| Crystal | Symmetry | Case | Functional | Remark | V/N [Å³ per atom] |
|---|---|---|---|---|---|
| titanium tritelluride | P2_1/m | - | HSE06+D3(BJ) | - | 24.7 |
| KSr2NSe | P4/mmm | - | MS2 | - | 27.1 |
| TaMoSe2Te2 | P3m1 | biaxially strained by +1.6% in the (0001) plane | r2SCAN+rVV10 | - | 24.6 |
| Si3Se4 | Pbam | ε_[010] = +0.8%, uniaxial | DFT (PBEsol) | doubtful: it relaxed to a cell whose proportions differ from the given one's by over 8% | 20.6 |
| aluminium niobate | F-43m | - | B1WC | - | 23.3 |
| lanthanum yttriate | P-3m1 | under 5 GPa | DFT (PBEsol) | - | 14.1 |
| SrInGeH | P3m1 | - | MACE-MPA-0 (machine-learned potential) | - | 21.6 |
| Ga2NAs | P3m1 | biaxially strained by -0.5% in the (0001) plane | DFT (r2SCAN) | - | 16.6 |